According to PBE0-D3(BJ)/SMD//B3LYP-D4 with no outer waters, the formation of [MoF$_5$(H$_2$O)]²⁻ from [MoF$_4$(H$_2$O)$_2$]⁻ and F⁻ with loss of H$_2$O in aqueous solution (remark: the same calculation in ωB97M-V/SMD missed its lab check; the method's mean absolute error on like measurements is 8.8 log units) has a log stability constant (log₁₀ K) at 25 °C of 10.5. At the PBE0-D3(BJ)/SMD//B3LYP-D4 with no outer waters level, the binding of HO$_2$⁻ to [Pb(HO$_2$)(H$_2$O$_2$)(OH)] in water to give [Pb(HO$_2$)$_3$]⁻ and H$_2$O (ligand, in any protonation state: peroxide) (remark: the same calculation in ωB97M-V/SMD missed its lab check; the method's mean absolute error on like measurements is 8.8 log units) shows a log stability constant (log₁₀ K) at 25 °C of 10.9. At the PBE0-D3(BJ)/SMD//B3LYP-D4 with 12 explicit outer waters level, the ligand substitution [Fe(H$_2$O)$_6$]³⁺ + C$_2$H$_4$NO$_2$⁻ → [Fe(C$_2$H$_4$NO$_2$)(H$_2$O)$_4$]²⁺ + 2 H$_2$O in water (ligand, in any protonation state: acetohydroxamate) (remark: the same calculation in ωB97M-V/SMD missed its lab check; the method's mean absolute error on like measurements is 2.2 log units) shows a log stability constant (log₁₀ K) at 25 °C of 13.0. At the DLPNO-CCSD(T)/CBS//B3LYP-D4 plus ωB97M-V/SMD solvation with no outer waters level, [TeCl$_4$(H$_2$O)$_2$](aq) + Cl⁻(aq) ⇌ [TeCl$_5$]⁻(aq) + 2 H$_2$O (remark: the same calculation in ωB97M-V/SMD missed its lab check; the method's mean absolute error on like measurements is 9.5 log units) shows a log stability constant (log₁₀ K) at 25 °C of 13.5. At the ωB97M-V/SMD//B3LYP-D4 with 12 explicit outer waters level, the reaction [Cu(H$_2$O)$_4$]⁺ + NCS⁻ ⇌ [Cu(NCS)(H$_2$O)$_3$] + H$_2$O in water (ligand, in any protonation state: thiocyanate) (remark: this method missed its lab check; the method's mean absolute error on like measurements is 1.8 log units) shows a log stability constant (log₁₀ K) at 25 °C of 5.2 and a ΔG° of reaction at 25 °C of -29.6 kJ mol⁻¹. According to PBE0-D3(BJ)/SMD//B3LYP-D4 with 12 explicit outer waters, the aqueous equilibrium [TaF5(H2O)2] + F⁻ ⇌ [TaF6]⁻ + 2 H2O (remark: the same calculation in ωB97M-V/SMD missed its lab check; the method's mean absolute error on like measurements is 2.2 log units) has a log stability constant (log₁₀ K) at 25 °C of 6.4. At the PBE0-D3(BJ)/SMD//B3LYP-D4 with no outer waters level, the aqueous equilibrium [Pd(H2O)4]²⁺ + CH2N5⁻ ⇌ [Pd(CH3N5)(OH)(H2O)2]⁺ + H2O (ligand, in any protonation state: 5-aminotetrazolate) (remark: the same calculation in ωB97M-V/SMD missed its lab check; the method's mean absolute error on like measurements is 8.8 log units) shows a log stability constant (log₁₀ K) at 25 °C of 21.2. At the PBE0-D3(BJ)/SMD//B3LYP-D4 with 12 explicit outer waters level, the aqueous equilibrium [ZnF3(H2O)2]⁻ + F⁻ ⇌ [ZnF4]²⁻ + 2 H2O (remark: the same calculation in ωB97M-V/SMD missed its lab check; the method's mean absolute error on like measurements is 2.2 log units) shows a log stability constant (log₁₀ K) at 25 °C of -2.2. At the LC-ωPBE-D3(BJ)/SMD//B3LYP-D4 with no outer waters level, the formation of [Y(HO$_2$)$_2$(H$_2$O)$_5$]⁺ from [Y(HO$_2$)(H$_2$O)$_6$]²⁺ and HO$_2$⁻ with release of H$_2$O in aqueous solution (ligand, in any protonation state: peroxide) (remark: the same calculation in ωB97M-V/SMD missed its lab check; the method's mean absolute error on like measurements is 8.8 log units) shows a log stability constant (log₁₀ K) at 25 °C of 8.6. According to DLPNO-CCSD(T)/CBS//B3LYP-D4 plus ωB97M-V/SMD solvation with no outer waters, the aqueous equilibrium [Cu(H2O)4]⁺ + NH3 ⇌ [Cu(NH3)(H2O)2]⁺ + 2 H2O (remark: the same calculation in ωB97M-V/SMD missed its lab check; the method's mean absolute error on like measurements is 9.5 log units) has a log stability constant (log₁₀ K) at 25 °C of 11.9. According to r2SCAN-D4/SMD//B3LYP-D4 with no outer waters, the complexation equilibrium [Sn(H$_2$O)$_5$]²⁺ + NH$_2$OH ⇄ [Sn(NH$_2$OH)(H$_2$O)$_5$]²⁺ in water (ligand, in any protonation state: hydroxylamine) (remark: the same calculation in ωB97M-V/SMD missed its lab check; the method's mean absolute error on like measurements is 8.8 log units) has a log stability constant (log₁₀ K) at 25 °C of 4.5. At the r2SCAN-D4/SMD//B3LYP-D4 with no outer waters level, the ligand exchange [Co(H$_2$O)$_6$]²⁺ + C$_2$H$_2$O$_2$S²⁻ ⇄ [Co(C$_2$H$_2$O$_2$S)(H$_2$O)$_4$]⁰ + 2 H$_2$O in aqueous medium (ligand, in any protonation state: thioglycolate) (remark: the same calculation in ωB97M-V/SMD missed its lab check; the method's mean absolute error on like measurements is 8.8 log units) shows a log stability constant (log₁₀ K) at 25 °C of 24.1.